compound & system & method & remark & result \\
\hline
a-SiO$_{2}$ & reaction Si-O + H2S → Si-SH + H-O of one molecule with one Si-O bond, reaction at the bond whose TS lies lowest of those examined & rev-vdW-DF2 on r2SCAN+rVV10 geometries & barely checked against measurements; a learned potential made the glass; probably about 0.2 eV too low, to judge by coupled cluster on molecules & barrier height from the molecule's lowest-energy configuration adjacent to the bond 1.26 eV \\
Si(100)-(2×1):H with one H per dimer atom & etch step (*Si)2(*SiH)SiH + HCl(g) → (*Si)2SiHCl + *SiH2 (HCl breaking the Si-Si dimer bond; biaxially strained by -2%), computational cell spanning 1.14 nm² in the surface plane & HSE06-D3(BJ)//r2SCAN+rVV10 with a ωB97M-V cluster correction & r2SCAN+rVV10 missed its lab check on barriers & activation energy E$_{a}$ with respect to the adsorbed reactant state 1.54 eV; ΔE‡ measured from the separated reactants 1.40 eV; backward activation energy E$_{a}$,b 2.37 eV; effective activation energy E$_{a}$,eff (greatest rise from any state to any later state) 1.54 eV \\